Calculated properties

LAK ΔSCF on r2SCAN geometries run on amorphous In-Ga oxide (In:Ga = 2:1), In atom (with a share of the trapped electrons; neighbours O at 2.24, 2.24, 2.27, 2.35 and 2.36 Å; nearest metal In at 2.97 Å; 2.15 Å from the defect) at an O vacancy (charge 0; the missing O was bonded to 4 In; nearest metals In at 1.6 Å, In at 2.2 Å, In at 2.2 Å, In at 2.6 Å and In at 3.6 Å) (remark: not checked against measurements; a learned potential made the glass) finished: In 3d core-level binding energy shift relative to the In average in the defect-free film = 0.04 eV